DFT results

r2SCAN+rVV10 with HSE06 band edges run on Bi2Se3 (0001) [R-3m]/SrZn2As2 (0001) [P-3m1] heterointerface finished: VBM of Bi2Se3 relative to SrZn2As2 = -1.06 eV, CBM of Bi2Se3 relative to SrZn2As2 = -1.93 eV
r2SCAN+rVV10 with HSE06 band edges run on Fd-3m Ge(100) on Fd-3m ZnGa2O4(100) finished: VBM of Ge relative to ZnGa2O4 = 3.62 eV, CBM of Ge relative to ZnGa2O4 = -0.125 eV
r2SCAN+rVV10 with HSE06 band edges run on Pnma GdScO3(110) on Ibam SiS2(100) (remark: 4f levels left out) finished: VBM of GdScO3 relative to SiS2 = 1.14 eV, CBM of GdScO3 relative to SiS2 = 3.54 eV
r2SCAN+rVV10 with HSE06 band edges run on HfS3 (001) [P2_1/m]/Ca2Nb2O7 (110) [Fd-3m] heterointerface finished: VBM of HfS3 relative to Ca2Nb2O7 = -0.784 eV, CBM of HfS3 relative to Ca2Nb2O7 = -1.77 eV
r2SCAN+rVV10 with HSE06 band edges run on BiVO4 (001) [Pbcn]/AgCoO2 (0001) [P6_3/mmc] heterointerface finished: VBM of BiVO4 relative to AgCoO2 = -2.09 eV, CBM of BiVO4 relative to AgCoO2 = -1.33 eV
r2SCAN+rVV10 with HSE06 band edges run on R-3m Sb2Te3(0001) on R-3m RbErO2(0001), fit 2 (remark: 4f levels left out) finished: VBM of Sb2Te3 relative to RbErO2 = 0.511 eV, CBM of Sb2Te3 relative to RbErO2 = -4.37 eV
r2SCAN+rVV10 with HSE06 band edges run on R-3m KLuS2(10-14) on I-42d CuAlSe2(110) finished: VBM of KLuS2 relative to CuAlSe2 = -0.590 eV, CBM of KLuS2 relative to CuAlSe2 = 0.383 eV
r2SCAN+rVV10 with HSE06 band edges run on AlF3 (01-12) [R-3c]/RbBr (100) [Fm-3m] heterointerface finished: VBM of AlF3 relative to RbBr = -5.71 eV, CBM of AlF3 relative to RbBr = -0.328 eV
r2SCAN+rVV10 with HSE06 band edges run on HfO2 (111) [Fm-3m]/CdTe (111)B [F-43m] heterointerface finished: VBM of HfO2 relative to CdTe = -3.35 eV, CBM of HfO2 relative to CdTe = 0.788 eV
r2SCAN+rVV10 with HSE06 band edges run on Pnma YCuS2(100) on P42/mnm MgH2(110) finished: VBM of YCuS2 relative to MgH2 = 1.32 eV, CBM of YCuS2 relative to MgH2 = -0.904 eV
r2SCAN+rVV10 with HSE06 band edges run on Ba2MgWO6 (111) [Fm-3m]/AlGa3N4 (010) [Cm] [wurtzite (11-20)] heterointerface finished: VBM of Ba2MgWO6 relative to AlGa3N4 = -1.11 eV, CBM of Ba2MgWO6 relative to AlGa3N4 = -0.549 eV
r2SCAN+rVV10 with HSE06 band edges run on Si (111) [Fd-3m]/Bi4O7 (010) [P-1] heterointerface finished: VBM of Si relative to Bi4O7 = 0.498 eV, CBM of Si relative to Bi4O7 = -0.477 eV